L12 Al3Sc in Pm-3m, Pd on Sc's site by DFT (PBEsol) (remark: not checked against measurements) → formation energy change ΔE_form for a -1.5% hydrostatic change in cell volume -12 meV, formation energy change ΔE_form for a +1.5% hydrostatic change in cell volume 8 meV, change in defect formation energy at -2% biaxial strain in the (001) plane, most favorable orientation -106 meV, change in defect formation energy at +2% biaxial strain in the (001) plane, most favorable orientation -43 meV, change in defect formation energy at -1% strain under uniaxial stress along [100], most favorable orientation -20 meV, change in defect formation energy at +1% strain under uniaxial stress along [100], most favorable orientation -26 meV
cubic diamond (C), Cd at a substitutional site (Cd_C), lowest formation energy configuration for each q by HSE06 hybrid DFT → hydrostatic strain-induced shift in formation energy for charge state q = 0 at ΔV/V = -1.5% 665 meV, hydrostatic strain-induced shift in formation energy for charge state q = 0 at ΔV/V = +1.5% -649 meV, change in defect formation energy at -2% biaxial strain in the (001) plane, most favorable orientation, charge state 0 1369 meV, change in defect formation energy at +2% biaxial strain in the (001) plane, most favorable orientation, charge state 0 -1630 meV, formation energy at -1% strain under [110] uniaxial stress relative to the unstrained crystal, charge state 0, energetically most favourable orientation 333 meV
zinc-blende GaAs in F-43m, Ti dopant on a Ga site (Ti_Ga), lowest formation energy configuration for each q by HSE06 hybrid DFT → variation in defect formation energy with Fermi level at the top of the valence band, charge state +1, isotropic volume change of -1.5% 36 meV, variation in defect formation energy with Fermi level at the top of the valence band, charge state +1, isotropic volume change of +1.5% -34 meV, formation energy relative to the unstrained crystal at -2% biaxial strain in the (001) plane, most stable orientation, defect charge +1, Fermi energy at the valence band edge 119 meV, formation energy relative to the unstrained crystal at +2% biaxial strain in the (001) plane, most stable orientation, defect charge +1, Fermi energy at the valence band edge 74 meV, formation energy at -1% strain under [110] uniaxial stress relative to the unstrained crystal, charge state +1, energetically most favourable orientation, Fermi level at the valence band maximum 70 meV, formation energy at +1% strain under [110] uniaxial stress relative to the unstrained crystal, charge state +1, energetically most favourable orientation, Fermi level at the valence band maximum 18 meV
cassiterite (SnO2), Sn monovacancy (V_Sn), lowest formation energy configuration for each q by HSE06 hybrid DFT (remark: the same atoms are lower as another defect; a doubtful state; the spin is unsure; not checked against measurements) → hydrostatic strain-induced shift in formation energy for charge state q = 0 at ΔV/V = -1.5% 83 meV, hydrostatic strain-induced shift in formation energy for charge state q = 0 at ΔV/V = +1.5% -112 meV, strain-induced shift in formation energy under -2% in-plane biaxial strain on (001), charge state q = 0 50 meV, strain-induced shift in formation energy under +2% in-plane biaxial strain on (001), charge state q = 0 -230 meV, formation energy at -1% strain under [100] uniaxial stress relative to the unstrained crystal, charge state 0, energetically most favourable orientation -22 meV, formation energy at +1% strain under [100] uniaxial stress relative to the unstrained crystal, charge state 0, energetically most favourable orientation -52 meV